Calculated properties

C9H5NO3 (Pbcn) | HSE06 | calculated band gap: 2.58 eV